First-principles data

| Formula | Symmetry | System | measured | Theory | Result |
|---|---|---|---|---|---|
| Hg₃S₂Se | Cm | - | - | r²SCAN | lattice parameter along the a axis 7.355 Å; cell parameter along the b axis 12.76 Å; c lattice constant 6.954 Å |
| V₃Cr | P4/mmm | - | - | HISS | density of electronic states g(E) within roughly 0.4 eV on either side of the Fermi level 0.843 states/eV per atom |
| (101̄0)-oriented PdSn surface | P6₃/mmc | 14.1 Å thick | bulk PdSn (B31, Pnma): band gap = 0 eV (a metal, no gap) | LDA | theoretical electronic band gap 0.00 eV |
| (101)-oriented Mg₃PtAu₂ surface | P4/mmm | 9.1 Å thick | - | BLYP | density of electronic states g(E) within roughly 0.2 eV on either side of the Fermi level 0.346 states/eV per atom |
| (010)-oriented Pd₅Sn surface | Cmmm | 11.4 Å thick | - | r²SCAN | mean distance to the closest neighbouring atom 2.748 Å; separation of the film's two opposite outermost atomic planes 9.425 Å; separation of the closest pair of atoms 2.728 Å |
| Au4InSn2Sb | Pmm2 | - | - | HSE06 | enthalpy of formation -0.09 eV per atom |
| ordered Sc₀.₇₅Ga₀.₂₅N | C2/m | - | - | HSE06 | theoretical Eg^dir 2.365 eV |
| Rb₄Au₂O | C2/m | - | - | HSE06 | enthalpy of formation -0.50 eV per atom |